Simulation summary

The Mössbauer signal from 193Ir nuclei in orthorhombic ScIrSb (Pnma, No. 62) was studied in r2SCAN, where its isomer shift against Ir metal (Ir) equals 0.16 mm/s. triclinic Co2Mn3Sn(PO4)6 (P1, No. 1) was studied in r2SCAN+U shifted to the HSE06 gap, where its calculated onset above band gap equals 0.85 eV, its onset of direct absorption at 10 per μm equals 3.16 eV, its direct absorption at 589 nm equals 0.00 per μm and its efficiency of an ideal solar cell 0.5 μm thick by direct absorption equals 4.5 %. Within r2SCAN, orthorhombic Ce3ZnS6 (Cmc2_1, No. 36) is found to have a nearest neighbours (Zn–S) of 2.32 Å and a nearest neighbours (Ce–S) of 2.78 Å. Within r2SCAN, rhombohedral Ti3Nb3Sn2 (R32, No. 155) is found to have a magnetic moment of 0.21 μB per atom. Within r2SCAN, orthorhombic MnFeAlSi (Pmmm, No. 47) is found to have an interband ε2 (3 eV) of 16 and an interband ε2 (5 eV) of 11. Within r2SCAN, tetragonal Fe2Rh5Cu (I4/mmm, No. 139) is found to have a width of hyperbolic range of 0.00 eV and a mean interband ε2 from 800 to 2500 nm of 72. Rb2Pd(NO2)2Cl2 (Cmce) was studied in r2SCAN, where its bulk modulus equals 16 GPa. monoclinic Ba5IrAg2 (C2/c, No. 15) was studied in r2SCAN, where its resistivity times mean free path along worst axis equals 81.5 ×10⁻¹⁶ Ω m². ScNi4Ir (F-43m) was studied in r2SCAN, where its absorption of a small sphere in water (400 to 700 nm) equals 13 μm²/μm³ and its absorption of a small sphere in water (700 to 1350 nm) equals 3.4 μm²/μm³. Within r2SCAN+rVV10, TlPdPaSe3 (Cmcm) is found to have a formation energy of -1.11 eV per atom. orthorhombic NbCrB4 (Immm, No. 71) was studied in r2SCAN, where its quadrupole coupling size (Cr) equals 8.71 MHz, its highest NQR line (Cr) equals 4.47 MHz, its field gradient Vzz (B) equals 0.59 ×10²¹ V/m², its field gradient's asymmetry (B) equals 0.02, its quadrupole coupling size (B) equals 0.578 MHz and its highest NQR line (B) equals 0.289 MHz. K3CeU2Te6 (C2/m) was studied in r2SCAN+rVV10, where its nearest neighbours (U–Te) equals 3.18 Å, its nearest neighbours (Ce–Te) equals 3.21 Å and its nearest neighbours (K–Te) equals 3.49 Å.